Simulation summary

crystal; symmetry; method; result
Nb2W2VC5; P3m1; r²SCAN; density of states within about 0.2 eV of the Fermi level 0.569 states/eV per atom
Ca₂AgSn; Fm-3m; vdW-DF-cx; "density of states within about 0.2 eV of the Fermi level 0.419 states/eV per atom; mean Fermi velocity 5.886 10⁵ m/s"
Sr₂ScAlO₆; Fm-3m; r²SCAN; density of states within about 0.2 eV of the Fermi level 0.763 states/eV per atom
TaNi₆Sn; P4/mmm; HSE; "density of states within about 0.2 eV of the Fermi level 0.420 states/eV per atom; shear modulus (Hill average) 93.30 GPa; Young's modulus (Hill average) 243.0 GPa; elastic constant C11 302.4 GPa; elastic constant C12 158.0 GPa; elastic constant C13 158.7 GPa"